| compound | space group | system | method | average electron effective mass [m0] |
|---|---|---|---|---|
| Ag2CdZn3Ga2S8 | P1, #1 | under 8 GPa | DFT (LDA) | 0.16 |
| Sr2MgTe3 | P-3m1, #164 | - | TASK | 0.37 |
| Pb5Ge3O8 | I4mm | - | DFT (r2SCAN) | 0.36 |
| CdBiI | P21/m | - | DFT (LDA) | 0.18 |
| Rb2NaNbO4 | I-42m | - | DFT-PBEsol | 0.61 |
| CsRbOsO4 | I-4, #82 | - | DFT (r2SCAN) | 3.40 |
| CaSn2Te3 | Immm, #71 | - | GLLB-SC | 0.14 |
| Ba5SrTi4O14 | Amm2, #38 | under 4.5 GPa | r²SCAN-L | 0.67 |